Calculated properties

GaInLa2Te5 in Cmc21, #36 by DFT-HSE06 -> calculated band gap 0.00 eV
Ga-1212 (GaCu2PrSr2O7) by r²SCAN+U (remark: 4f levels left out) -> calculated band gap 1.14 eV
ordered Ba0.75Sr0.25Au in Im-3m, #229 by DFT-r2SCAN -> calculated band gap 0.00 eV
LaVSe3 in Pnma by DFT-HSE06 -> calculated band gap 0.68 eV